Simulation summary

Q: What does ωB97X-D3(BJ) give for gaseous GeF3⁺ (singlet, cation of: trifluorogermyl radical)?
A: The germanium–fluorine distance (centre to ligand) is 1.651 angstrom and the F-Ge-F bond angle is 120 deg.

Task: estimate the r2SCAN result for a Ga atom (bonded to 4 O; 2.57 Å from the defect) at interstitial H (charge -1; as H on metal; nearest metals Ga at 1.6 Å, Ga at 2.4 Å, Ga at 2.6 Å, Ga at 2.9 Å and Ga at 2.9 Å) in amorphous Ga2O3 (remark: such values missed their lab check; a learned potential made the glass; the structure isn't a minimum in HSE06; usually not the lowest form at this charge).
Answer: ⁷¹Ga C_Q 21.6 MHz and electric field gradient asymmetry parameter 0.54

Q: What does r2SCAN+rVV10 give for polar orthorhombic (Pca21) HfO2 (clamped to the polar phase's (111) plane at +1% biaxial strain, in its own lowest orientation)?
A: The effective coordination of Hf atoms is 6.8, the mean bond length of hafnium atoms is 2.138 angstrom, the effective coordination of O atoms is 3.4 and the mean bond length of oxygen atoms is 2.137 angstrom.

Q: What does rev-vdW-DF2//r2SCAN+rVV10 give for HfI4 adsorbed on amorphous SiO2 with 4.1 OH per nm² (1.45 nm² cell) (remark: not checked against measurements; one patch of a glass that a learned potential made; the reference surface relaxed to a lower form; the slab has a lower form)?
A: The energy change on adsorption of the intact molecule (negative if bound) is -1.09 eV.

Task: estimate the PBEsol result for Zn on Cu's site in theta-CuAl2 (space group I4/mcm) (remark: not checked against measurements).
Answer: P_min, lowest principal value of the elastic dipole tensor P_ij (P > 0 for expansion) 2.7 eV, middle principal value of the elastic dipole tensor P_ij (positive = expands the crystal) 2.7 eV and maximum eigenvalue of the elastic dipole tensor P_ij (positive = expansive) 3.0 eV

Q: What does PBE0-D3(BJ)/SMD//B3LYP-D4 give for HF2⁻-induced Si–C bond scission in Si(OSiH3)2(OH)–CH3 (low-k OSG cluster model) in aqueous solution (3 additional explicit water molecules, 1 M etchant, associative mechanism) (remark: this method missed its lab check; the change with temperature is unreliable)?
A: The log10(k_Eyring/s⁻¹) per bond at 80 °C with 1 mol/L etchant is -13.0.

Q: What does B3LYP-D4/C-PCM with no outer waters give for [BaF(OH)(H2O)7](aq) (distorted tricapped trigonal prismatic, singlet)?
A: The highest harmonic vibrational frequency is 3845 cm^-1.

Task: estimate the harmonic transition-state theory on r2SCAN+rVV10//rev-vdW-DF2 result for the decomposition of *CCN to *CN and *C over CsCl-type RuSi(110) with mixed Ru/Si termination (remark: the same calculation in rev-vdW-DF2 missed its lab check on barriers).
Answer: log10 of the forward rate constant in s⁻¹ at 200 °C -1.6, log10 of the forward rate constant in s⁻¹ at 300 °C 0.9, log10 of the forward rate constant in s⁻¹ at 400 °C 2.7 and log₁₀(k_−1/s⁻¹), reverse step, per site with θ = 1 for each reacting adsorbate, T = 300 °C 2.0

Q: What does rev-vdW-DF2 give for F adatom overlayer on Hf/N-terminated HfN(100) (simulation cell of 1.03 nm² in the surface plane) (remark: the surface itself rearranges; the program warned about an electronic state; may be far too high, as forms that rebuild the surface were set aside)?
A: The work function at a coverage of 19.5 per nm² is 6.50 eV and the mean Bader partial charge summed over each adsorbate, at 19.5 adsorbates per square nanometer is -0.70 e.

Q: What does rev-vdW-DF2 give for the band of the symmetric Ge-H stretch of GeH2 bonded to Ge and Si (one mode per cell) at the reacting site after the step Ge2H6(g) → Ge2H5* + H* (at neighbouring atoms of two dimers in one row (bare Si and bare Si)) on pristine Si(001)(2×1) (lateral cell size 2.4 nm²) (remark: the product may have lower forms)?
A: The d_avg of the bonds involved in the stretching mode is 1.542 angstrom.

Q: What does rev-vdW-DF2 give for the band of the antisymmetric N-H stretch of NH2 bonded to Si (2 modes per cell) at the reacting site after the step N-H* + Hf(NMe2)4 → N-Hf(NMe2)3* + HNMe2 on (0001) face of beta-Si3N4 carrying 6.0 NH2 sites and 6.0 NH sites per nm² (lateral cell size 1.5 nm²) (remark: the product may have lower forms)?
A: The d_avg of the bonds involved in the stretching mode is 1.022 angstrom.

Q: What does transition-state theory with Eckart tunneling on r2SCAN-D4//ωB97X-D3(BJ) give for ZrF4 + HI → ZrF3I + HF (gas-phase protonolysis) (remark: the same calculation in ωB97M-V missed its lab check on rates)?
A: The base-10 logarithm of the limiting high-pressure rate constant k_∞ in cm³ molecule⁻¹ s⁻¹ at 100 °C is -15.7, the base-10 logarithm of the limiting high-pressure rate constant k_∞ in cm³ molecule⁻¹ s⁻¹ at 200 °C is -15.0, the base-10 logarithm of the limiting high-pressure rate constant k_∞ in cm³ molecule⁻¹ s⁻¹ at 300 °C is -14.5 and the base-10 logarithm of the limiting high-pressure rate constant k_∞ in cm³ molecule⁻¹ s⁻¹ at 400 °C is -14.2.